Computed values

[HSE06] bcc Nb, substitutional As impurity, 12.5% As doping: density of states within about 0.4 eV of the Fermi level = 0.528 states/eV per atom
[r2SCAN] MgGa5 (space group C2/m), (100) surface, 9.1 Å film: computed band gap = 0.00 eV
[PBEsol] Mg₈Ru₃RhIr₂Au₂ (space group No. 6): energy of mixing from Mg4Rh2IrAu and Mg4Ru2IrAu in the R-3m structure = 0.196 meV/atom
[vdW-DF-C09] Ca₃Ga₄Si₂, film with its surfaces parallel to the (110) planes, film thickness ~8 Å, plane indexed on the ordered lattice, Sr replacing the outermost Ca atoms: work function = 3.33 eV
[HISS+SOC] SnWMoS₆ (space group No. 8), two-dimensional crystal, 2 layers thick: computed band gap = 1.19 eV
[r2SCAN] Ti₃Ru₃Ni₂Al₂ (space group No. 38): formation energy = -0.72 eV per atom
[r2SCAN] LaYCu₂ (110) surface (space group No. 225), 5.0 Å thin film: density of states within about 0.2 eV of the Fermi level = 1.158 states/eV per atom
[HSE06] Hf4C2AsSe (space group P-6m2) (remark: doubtful: it includes the strain energy of another functional's geometry): formation energy = -1.21 eV per atom
[PBEsol] FeCo₅Zn₂ (100) surface (space group No. 139), 9.8 Å thin film: surface energy = 2.33 J/m²
[MACE-MPA-0 (machine-learned potential)] Ti₃WAl₂C₂ (space group No. 156): lowest optical phonon at the zone centre (negative if imaginary) = 84.76 cm⁻¹
[r2SCAN+D3(BJ)] CuO (space group No. 87), neutral Cu vacancy, 32-atom supercell, O-rich conditions: formation energy = -0.08 eV
[BLYP] Pt₃Au₂ (space group No. 164), neutral interstitial C, 35-atom supercell, Au-rich conditions (remark: doubtful: it includes the strain energy of another functional's geometry): formation energy = 1.74 eV
[PBEsol+SOC] Zr₂AlC (space group No. 166), neutral Zr vacancy, 28-atom supercell: density of states within about 0.4 eV of the Fermi level = 0.523 states/eV per atom
[HSEsol] Ti₄SnTe₈ (001) surface (space group No. 216), 5.6 Å thin film: largest spin moment on one atom = 0.552 μB
[PBEsol+DMFT] Ru₂Co₃Cu₅ (space group No. 187): largest lasting moment of a d shell in the paramagnet = 0.519 μB, largest instantaneous moment of a d shell = 1.562 μB
[r2SCAN] NaZr₂TiF₁₁ (space group No. 12), neutral interstitial Ti, 30 atoms per supercell, pure elements as reference (remark: doubtful): formation energy = 2.86 eV
[PBEsol] NbW2Mo8 (space group C2/m): density of states within about 0.4 eV of the Fermi level = 0.567 states/eV per atom, shear modulus (Hill average) = 131.1 GPa, Young's modulus (Hill average) = 340.2 GPa, Poisson's ratio (Hill average) = 0.297, longitudinal speed of sound in a polycrystal = 6.178 km/s, transverse speed of sound in a polycrystal = 3.317 km/s
[HSE06] ScTaO₄ (space group No. 31), O-site F (site 2 of 4), sublattice concentration 1/16: computed widest gap near the Fermi level = 5.530 eV, computed gap between filled and empty levels = 0.000 eV
[PBEsol] Mg₂ScZn (110) surface (space group No. 99), 13.3 Å thin film: work function = 3.62 eV
[HSE06] ordered Ba₀.₅Sr₀.₅CuGe₃ (space group No. 38): bulk modulus = 65 GPa
[HSE06] Sc5In2Al (space group I4/mmm), (100) surface, 8.9 Å film: density of states within about 0.2 eV of the Fermi level = 0.844 states/eV per atom
[HSE06] ramsdellite-type TiO₂, Ti-site Rh, sublattice concentration 1/8: computed gap between filled and empty levels = 1.835 eV, net spin moment of the cell = 1 μB, largest spin moment on one atom = 0.618 μB
[r2SCAN] NiHfP₂ (space group No. 129), Ni-site Co, sublattice concentration 1/8: substitution energy = 0.21 eV
[HSE06] Ti₂Pt₂GaSb (110) surface (space group No. 122), 10.7 Å thin film: computed smallest direct gap = 0.298 eV